We ran r2SCAN+U on rhombohedral BaCo2P2O8 (R-3) and found that its opposite-spin valence band edge below the VBM is 0.35 eV and its CBM offset between the two spin channels is 1.77 eV.

When RuRhPt (Imm2) is calculated with DFT-r2SCAN, the density of states at the Fermi level is 1.06 per eV per atom.

When orthorhombic Eu2Ge (Pnma) is calculated with DFT-r2SCAN, the Eu 5d contribution to N(EF) in states per eV per Eu atom is 0.080, the Eu 4f contribution to N(EF) in states per eV per Eu atom is 0.19, the Ge 4s contribution to N(EF) in states per eV per Ge atom is 0.003 and the Ge 4p contribution to N(EF) in states per eV per Ge atom is 0.084.

We ran DFT-r2SCAN on orthorhombic Zn2EuSi2O7 (Cmcm) and found that its size of the Zn NMR quadrupolar coupling CQ is 4.58 MHz, its highest-frequency Zn NQR line is 1.36 MHz, its silicon electric field gradient (Vzz) is 3.26 ×10²¹ V/m² and its ηQ(Si) is 0.43.

We ran DFT-r2SCAN on hexagonal ordered Ba0.5Sr0.5Rh2Sn (P-6m2) and found that its occupation n_5p per Ba atom is 6.0, its occupied Ba 5p band center relative to the Fermi level is -13.40 eV, its occupation n_4d per Rh atom is 8.6, its occupied Rh 4d band center relative to the Fermi level is -1.84 eV, its occupation n_5s per Sn atom is 1.4 and its occupied Sn 5s band center relative to the Fermi level is -7.89 eV.

When monoclinic Cr2PdAg2S6 (C2/m) is calculated with DFT-r2SCAN, the calculated Eg is 1.0 eV.

When tetragonal Zn9AgMn2 (P4/mmm) is calculated with DFT-r2SCAN, the average Bader charge of Mn is 0.45 e, the average Bader charge of Ag is -0.37 e and the average Bader charge of Zn is -0.06 e.

When rhombohedral Al9Mg2La (R-3m) is calculated with DFT-r2SCAN, the plasma frequency is 5.63 eV, the Fermi velocity vF (rms) is 7.28 ×10⁵ m/s, the ρ0λ product is 12.4 ×10⁻¹⁶ Ω m², the min. plasma freq. is 5.62 eV, the largest principal value of ωp is 5.65 eV and the resistivity × MFP along the best axis is 12.1 ×10⁻¹⁶ Ω m².

We ran r2SCAN+rVV10 on monoclinic BiF5 (C2/c) and found that its valence-band separation Ev1 − Ev2 is 0.00 eV.

We ran DFT-r2SCAN on monoclinic Pa4Ce6O19 (Cm) and found that its calculated band gap with SOC is 0.00 eV.

We ran DFT-r2SCAN on La3Ga4Al4 (Immm) and found that its La 5d contribution to N(EF) in states per eV per La atom is 0.60, its La 4f contribution to N(EF) in states per eV per La atom is 0.054, its Ga 4s contribution to N(EF) in states per eV per Ga atom is 0.013, its Ga 4p contribution to N(EF) in states per eV per Ga atom is 0.16 and its Al 3p contribution to N(EF) in states per eV per Al atom is 0.14.

We ran DFT-r2SCAN on orthorhombic Ir3Co (Imm2) and found that its calculated band gap with SOC is 0.00 eV.